With PET-MAD-S 1.6 (machine-learned potential), we obtain for a (11-20)-oriented surface of Zr4Sb2AsP [P-3m1, no. 164] (3.8 Å film) (remark: doubtful) a surface energy γ of 1.2 J/m^2. With r²SCAN, we obtain for a (001)-oriented surface of CoGaGe [P4/nmm, no. 129] (10.9 Å film) a surface energy γ of 1.5 J/m^2. With GGA-PBEsol, we obtain for a (110)-oriented surface of InGa2Al2N5 [I4mm, no. 107] (4.3 Å film) a surface energy γ of 1.0 J/m^2. Calculations on the (110) surface of TiTaWAl [F-43m] (9.0 Å film) with HSE (remark: doubtful: it includes the strain energy of another functional's geometry) yield a surface energy γ of 2.5 J/m^2.